KFeSiO4 [Cc], start: r²SCAN by spin-polarised G0W0@r²SCAN (with r²SCAN+U's spin-orbit coupling added) -> spin–orbit-corrected G₀W₀(r²SCAN) bandgap 5.23 eV, CBM exchange splitting Δex (G₀W₀/r²SCAN + SOC) 0.00 eV, position of the lowest empty d state relative to the CBM from r²SCAN-based G₀W₀ with spin-orbit coupling 0.00 eV
cobalt(II,III) oxide [Fd-3m], start: r²SCAN by spin-polarised G0W0@r²SCAN (with PBEsol+U's spin-orbit coupling added) -> spin–orbit-corrected G₀W₀(r²SCAN) bandgap 1.92 eV, CBM exchange splitting Δex (G₀W₀/r²SCAN + SOC) 0.00 eV, position of the lowest empty d state relative to the CBM from r²SCAN-based G₀W₀ with spin-orbit coupling 0.00 eV